Computed values

Compound  Space group  Case  Functional  Result
intermetallic Rh6CoNiAl8  No. 139  (001) in-plane biaxial strain of +3%, no out-of-plane cell relaxation  r²SCAN  density of states within about 0.4 eV of the Fermi level 0.385 states/eV per atom; energy relative to the unstrained cell 31.80 meV/atom; mean in-plane stress, positive in tension 12.35 GPa
intermetallic Mg2ZnAl  No. 11  P21/m-type order, 100% pairs of dissimilar atoms  r²SCAN  density of states within about 0.4 eV of the Fermi level 0.305 states/eV per atom; energy relative to the Amm2 order 1.698 meV/atom
Pd2AuTe6  P-31c  -  HISS  density of states within about 0.4 eV of the Fermi level 0.425 states/eV per atom
Y2Ru6Al3B  P-6m2  -  r²SCAN  density of states within about 0.4 eV of the Fermi level 0.972 states/eV per atom
Os3O6Br5Cl  No. 42  [100] axis strained by +2%, remaining dimensions unchanged  LDA  density of states within about 0.4 eV of the Fermi level 0.702 states/eV per atom
MnB4 (manganese boride)  No. 71  up-up-down magnetic order  GGA-PBEsol  density of states within about 0.4 eV of the Fermi level 0.181 states/eV per atom; spin polarisation near the Fermi level 1.43 %; largest spin moment on one atom 0.567 μB; energy relative to the parallel start -4.817 meV per Mn atom
intermetallic Zr4Cu3Ni5Sn4  No. 215  -  r²SCAN  density of states within about 0.4 eV of the Fermi level 0.332 states/eV per atom
Hf3PbC2  P63/mmc  -  TPSS  density of states within about 0.4 eV of the Fermi level 0.258 states/eV per atom
SrCu2O3  Pmmn  -1% uniaxial strain along [001]  GGA-PBEsol  density of states within about 0.4 eV of the Fermi level 0.304 states/eV per atom; energy relative to the unstrained cell 0.529 meV/atom; uniaxial stress, positive in tension -0.992 GPa
intermetallic CrPd2  No. 11  (001) biaxial strain, ε = +2.4%  GGA-PBEsol  density of states within about 0.4 eV of the Fermi level 1.124 states/eV per atom; largest spin moment on one atom 2.837 μB; energy relative to the unstrained cell 10.00 meV/atom; mean in-plane stress, positive in tension 4.446 GPa
V4Rh4As3P  Pm  -  r2SCAN+rVV10  density of states within about 0.4 eV of the Fermi level 0.554 states/eV per atom; spin polarisation near the Fermi level 30.45 %; largest spin moment on one atom 1.265 μB
intermetallic Ti2Co3NiAl10  No. 38  under uniaxial strain of -0.8% in the [010] direction  GGA-PBEsol  density of states within about 0.4 eV of the Fermi level 0.453 states/eV per atom; energy relative to the unstrained cell 0.645 meV/atom; uniaxial stress, positive in tension -2.042 GPa
TiNbC (titanium niobium carbide)  No. 160  -  r²SCAN  density of states within about 0.4 eV of the Fermi level 0.665 states/eV per atom
Fe3AlSiGe  No. 129  -  LDA  density of states within about 0.4 eV of the Fermi level 0.669 states/eV per atom
ZrMo2SnTe8  P2/m  at 4 GPa  rev-vdW-DF2  density of states within about 0.4 eV of the Fermi level 0.636 states/eV per atom
TiTa3Si2C6  No. 156  -  GGA-PBEsol  density of states within about 0.4 eV of the Fermi level 0.263 states/eV per atom
ZrTiN2 (zirconium titanium nitride)  No. 5  (010) biaxial strain, ε = -4.5%  vdW-DF2  density of states within about 0.4 eV of the Fermi level 0.390 states/eV per atom
Ti3Se5 (titanium selenide)  No. 15  under uniaxial strain of +3.6% in the [010] direction  GFN1-xTB (tight binding)  density of states within about 0.4 eV of the Fermi level 2.452 states/eV per atom
intermetallic Pd5AuCu8  No. 38  at a pressure of 5 GPa  v2-sregTM  density of states within about 0.4 eV of the Fermi level 0.405 states/eV per atom
PtCo2Ni2Si10 (platinum cobalt nickel silicide)  No. 160  -  GGA-PBEsol  density of states within about 0.4 eV of the Fermi level 0.194 states/eV per atom
Zr2Ti5C3N4  No. 160  (0001) biaxial strain, ε = -1.2%  TASK  density of states within about 0.4 eV of the Fermi level 0.284 states/eV per atom
MoWSi4  P4/nmm  +2% biaxial strain in the (001) plane, other dimensions held  TM  density of states within about 0.4 eV of the Fermi level 0.113 states/eV per atom; energy relative to the unstrained cell 17.80 meV/atom; mean in-plane stress, positive in tension 10.41 GPa
intermetallic AgRu2Al3In  No. 38  (001) biaxial strain, ε = +3.6%  HLE17  density of states within about 0.4 eV of the Fermi level 0.438 states/eV per atom
intermetallic FeAu7  No. 139  -  r²SCAN  density of states within about 0.4 eV of the Fermi level 0.540 states/eV per atom; largest spin moment on one atom 3.310 μB
W6Si3C2N  P2  +1% biaxial strain in the (001) plane, other dimensions held  r2SCAN-L  density of states within about 0.4 eV of the Fermi level 0.481 states/eV per atom
intermetallic Ni2SnBi  No. 156  -  MGGAC  density of states within about 0.4 eV of the Fermi level 0.505 states/eV per atom
NbMoSe4 (niobium molybdenum selenide)  No. 164  [11-20] axis strained by +1.5%, remaining dimensions unchanged  rev-vdW-DF2  density of states within about 0.4 eV of the Fermi level 0.413 states/eV per atom; energy relative to the unstrained cell 2.075 meV/atom; uniaxial stress, positive in tension 2.241 GPa
intermetallic LiMgCu12Al2  No. 44  (010) biaxial strain, ε = +1.6%  r²SCAN  density of states within about 0.4 eV of the Fermi level 0.260 states/eV per atom; energy relative to the unstrained cell 5.081 meV/atom; mean in-plane stress, positive in tension 4.080 GPa
Nb2MoWPt2Al10  No. 42  at a pressure of 5 GPa  r²SCAN  density of states within about 0.4 eV of the Fermi level 0.404 states/eV per atom
intermetallic V2PtAuNi8  No. 115  -  vdW-DF-cx  density of states within about 0.4 eV of the Fermi level 1.024 states/eV per atom
intermetallic Ta3Mn8Mg  No. 156  keeping the Ta3Mn8Zn lattice  HSE  density of states within about 0.4 eV of the Fermi level 0.425 states/eV per atom; spin polarisation near the Fermi level -3.79 %; largest spin moment on one atom 2.777 μB
intermetallic AgIn8Bi2  No. 12  -  vdW-DF-cx  density of states within about 0.4 eV of the Fermi level 0.436 states/eV per atom